At the r2SCAN+rVV10 level, orthorhombic PbBiTe2Br (space group #62) shows an E_form of -0.5 eV/atom.